Simulation summary

crystal & symmetry & case & theory & remark & result \\
\hline
one Re atom on free-standing monolayer 1T-PtS2 with one S vacancy in the upper face & - & where it lands from above & r2SCAN+rVV10 & - & Bader partial charge of rhenium 0.75 e; Hirshfeld atomic spin moment, Re 2.92 μB; total spin moment of the cell 3 μB; closest Re–Pt distance 2.49 angstrom \\
AlIr & Pm$\bar{3}$m, no. 221 & Re at the Al position (ReAl) & DFT (r2SCAN) & - & partial charge on rhenium from Bader analysis 0.50 e; Re magnetic moment 1.63 μB; relaxation volume 6.3 Å^3; nearest Re–Ir separation 2.63 angstrom; nearest Re–Al separation 3.00 angstrom \\
TiSi$_2$ (titanium disilicide) & Cmcm, no. 63 & vacancy-mediated migration of Re, on Ti's site, paired with a vacancy of Ti, axes a < c < b & DFT (r2SCAN) & - & Bader atomic charge of rhenium in the transition-state configuration -0.58 e; local magnetic moment on Re in the transition state 0.05 μB; V$_{rel}$ (saddle point) 2.6 Å^3; minimum Re-Si distance at the transition state 2.50 angstrom; minimum Re-Ti distance at the transition state 3.09 angstrom \\
substitutional Re on the Ta site in amorphous Ni$_{50}$Ta$_{50}$ & - & mean over sites & DFT (r2SCAN) & a learned potential made the glass & Bader partial charge of rhenium -0.93 e; V$_B$(Re) 19.1 Å^3; atomic magnetic moment of Re 0 μB; d$_{min}$(Re–X), X = any neighbouring atom 2.50 angstrom \\
V$_2$N (divanadium nitride) & P$\bar{3}$1m, no. 162 & migration of the Re interstitial & DFT (r2SCAN) & - & QTAIM charge of Re in the ground-state configuration -1.49 e; local magnetic moment on Re in the most stable configuration 0 μB; ground-state relaxation volume 19.5 Å^3; shortest Re–V interatomic distance in the most stable configuration 2.15 angstrom \\
TiSi & Pnma & Re migration by the interstitial mechanism, axes b < c < a & DFT (r2SCAN) & - & QTAIM charge of Re in the ground-state configuration -1.19 e; local magnetic moment on Re in the most stable configuration 0 μB; ground-state relaxation volume 24.5 Å^3; shortest Re–Si interatomic distance in the most stable configuration 2.31 angstrom; shortest Re–Ti interatomic distance in the most stable configuration 2.48 angstrom \\
Al$_3$Ni$_2$ & P$\bar{3}$m1, no. 164 & vacancy-mediated migration of Re, on Al's site, paired with a vacancy of Al & DFT (r2SCAN) & in the lowest pair an atom of Ni has filled the Al vacancy and left its own site empty & QTAIM charge of Re in the ground-state configuration -0.60 e; local magnetic moment on Re in the most stable configuration 0 μB; ground-state relaxation volume -7.0 Å^3; shortest Re–Ni interatomic distance in the most stable configuration 2.39 angstrom; shortest Re–Al interatomic distance in the most stable configuration 2.77 angstrom \\